Q: What does r2SCAN+rVV10 give for a single Zn adatom on monolayer MoS2 (unreacted with the surface) (remark: this method missed its lab check)?
A: The energy required to remove the adatom from the surface to vacuum as a free atom is 0.19 eV.

Task: estimate the DFT (PBEsol) result for a single In adatom on Si(111), with one CH3 on each top Si atom (unreacted with the surface) (remark: the same calculation in r2SCAN+rVV10 missed its lab check).
Answer: energy required to remove the adatom from the surface to vacuum as a free atom 0.22 eV